Calculated properties

HSE run on Ba2SrCu3O6 [C2/m], +2.4% biaxial strain in the (100) plane finished: density of states N(E) averaged over approximately E_F ± 0.4 eV = 0.153 states/eV per atom, strain energy E_s = 11.21 meV atom⁻¹, mean in-plane stress (negative in compression) = 4.992 GPa